Calculated properties

| Compound | Space group | Functional | Result |
|---|---|---|---|
| cubic HfTcRhSn | F-43m | r2SCAN meta-GGA | volume per atom 16.7 Å3/atom |
| cubic Sr2Ir3O9 | I23 | r2SCAN meta-GGA | closest Ir–O contact distance 1.96 angstrom; closest Sr–O contact distance 2.54 angstrom |